First-principles data

We ran r2SCAN meta-GGA on CoNi8 [I4/mmm] and found that its states at the Fermi level per eV per atom of its element (Co 3d) is 0.78 and its states at the Fermi level per eV per atom of its element (Ni 3d) is 0.73.
When Sr2Pd3AuAl4 [P-4m2] is calculated with r2SCAN meta-GGA, the unscreened plasma energy of free electrons is 4.79 eV, the least unscreened plasma energy over polarisations is 3.81 eV, the lowest plasmon is 11.23 eV, the plasmonic quality −ε1/ε2 at 633 nm is 1.1, the sunlight absorbed by an opaque piece is 26 % and the daylight through a 10 nm film is 38 %.